{"compound": "monoclinic ZrO₂", "space_group": "#14", "system": "C substituting for O adjacent to Y substituting for Zr, charge 0, spin 1/2, on the O site with 3 Zr at a mean 2.09 Å, about C1 symmetry, nucleus: Zr with 6 O at 2.09 to 2.31 Å and 1 C at 2.25 Å, 2.25 Å from the atom with the most spin", "method": "HSE06 hybrid DFT", "C_Q(⁹¹Zr) [MHz]": -28.8, "electric field gradient asymmetry parameter": 0.27, "Voronoi spin population of the atom [electrons]": 0.016, "s-projected spin magnetization within the atom's PAW sphere [electrons]": -0.001, "d-orbital spin population in the atom's PAW sphere [electrons]": 0.007, "f-projected spin magnetization within the atom's PAW sphere [electrons]": 0.001}